orthorhombic Ga4PAs2Sb in No. 38, neutral phosphorus-site vacancy, 32-site supercell | r²SCAN | average outward relaxation of the first-neighbor shell around the defect: -0.007 Å | maximum host-atom displacement Δr_max: 0.452 Å
rhombohedral SnNi5 in No. 155, neutral tin antisite on the nickel site (next to 10 Ni and 2 Sn), 24-site supercell | r²SCAN | average outward relaxation of the first-neighbor shell around the defect: 0.064 Å | maximum host-atom displacement Δr_max: 0.202 Å
hexagonal GaMnMg14 in No. 187, neutral manganese antisite on the magnesium site (next to 12 Mg), 48-site supercell | r²SCAN | average outward relaxation of the first-neighbor shell around the defect: -0.057 Å | maximum host-atom displacement Δr_max: 0.064 Å
tetragonal Ga7Ca2Ge in No. 115, neutral gallium-site vacancy (site 1 of 5), 30-site supercell | r²SCAN | average outward relaxation of the first-neighbor shell around the defect: -0.128 Å | maximum host-atom displacement Δr_max: 0.131 Å
YAlSi2 in P-3m1, neutral Si vacancy (4-fold site), 32-atom cell | r²SCAN | average outward relaxation of the first-neighbor shell around the defect: -0.281 Å | maximum host-atom displacement Δr_max: 0.376 Å
CdHgZn2Se4 in P1, neutral Hg vacancy, 32-atom cell | r²SCAN | average outward relaxation of the first-neighbor shell around the defect: -0.274 Å | maximum host-atom displacement Δr_max: 0.361 Å
Sr5SSe4 in I4/mmm, neutral Se vacancy (site 1 of 2), 30-atom cell | r²SCAN | average outward relaxation of the first-neighbor shell around the defect: -0.021 Å | maximum host-atom displacement Δr_max: 0.044 Å
tetragonal AgPd2Ca3 in No. 123, neutral palladium-site vacancy, 24-site supercell | r²SCAN | average outward relaxation of the first-neighbor shell around the defect: 0.025 Å | maximum host-atom displacement Δr_max: 0.067 Å
tetragonal Ir2YSi2 in No. 129, neutral silicon-site vacancy (5-fold site), 30-site supercell | PBEsol | average outward relaxation of the first-neighbor shell around the defect: -0.231 Å | maximum host-atom displacement Δr_max: 0.588 Å
orthorhombic InNi2Te in No. 57, neutral tellurium antisite on the indium site, 32-site supercell | r²SCAN | average outward relaxation of the first-neighbor shell around the defect: -0.080 Å | maximum host-atom displacement Δr_max: 0.117 Å
tetragonal BiGaPd2Ti2 in No. 122, neutral titanium antisite on the palladium site, 24-site supercell | r²SCAN | average outward relaxation of the first-neighbor shell around the defect: 0.031 Å | maximum host-atom displacement Δr_max: 0.089 Å
cubic InNiIrSc in No. 216, neutral nickel-site vacancy, 32-site supercell | r²SCAN | average outward relaxation of the first-neighbor shell around the defect: -0.055 Å | maximum host-atom displacement Δr_max: 0.076 Å